| Crystal | Symmetry | System | Theory | Remark | Length of the most stretched Nb–N bond at 15% tensile strain [Å] | Length of the most stretched Nb–N bond at 18% tensile strain [Å] |
|---|---|---|---|---|---|---|
| niobium nitride (NbN) | Fm-3m | under uniaxial strain perpendicular to (100), in-plane lattice parameters fixed | r2SCAN | in r2SCAN the structure is unstable, or nearly so, even before it's strained | 2.536 | 2.603 |